Task: estimate the ωB97M-V//ωB97X-D3(BJ) result for gaseous WCp(CO) (name: carbonyl(cyclopentadienyl)tungsten) (remark: a ground state's spin is unsure).
Answer: change in the cation's energy on relaxing from the neutral's geometry -0.61 eV

Q: What does RPA on r²SCAN's orbitals give for an extra Li atom in fluorosilicate glass (SiOF) with 7% F (charge +1, mean over cells) (remark: not checked against measurements; the glass is a bond-switching model; from 1 of 3 cells)?
A: The change from r2SCAN in the barrier to migrate 10 Å from its lowest site is -0.02 eV.